We ran r²SCAN+U on ZrV3O9 in Cc (remark: the magnetic order is undecided) and found that its largest atom-resolved magnetic moment is 0.58 Bohr magnetons, its saturation magnetization is 0.053 T and its energy gain of the FM state over the most stable alternative spin configuration is 0.0 meV per magnetic atom.

When rhombohedral Mg1 Mn1 N2 in #166 is calculated with r²SCAN, the net magnetization is 0.00 Bohr magnetons per atom.

When Ruddlesden-Popper Sr3Fe2O6 in I4/mmm (start: r²SCAN) is calculated with DFT (r²SCAN), the band gap of the r2SCAN starting point for G0W0 is 1.85 eV.

When tetragonal Mg1 Ni2 Si2 in #139 is calculated with r²SCAN, the rigidity modulus is 31 GPa and the modulus of elasticity in tension is 85 GPa.

We ran r²SCAN on the (100) surface plane of orthorhombic B1 Co1 Fe1 in #46 and found that its surface energy σ is 2.91 J/m2.

When the (013) surface of TaFeGe in Pnma (no spin) is calculated with GGA-PBEsol, the electron work function is 4.53 eV.

We ran r²SCAN on the (001) surface plane of tetragonal Mg3 Ni1 in #136 (no spin) and found that its surface energy σ is 1.00 J/m2.

When trigonal Cr1 O6 Sc1 Te1 in #150 is calculated with HSE, the formation energy from the elements is -2.17 eV per atom.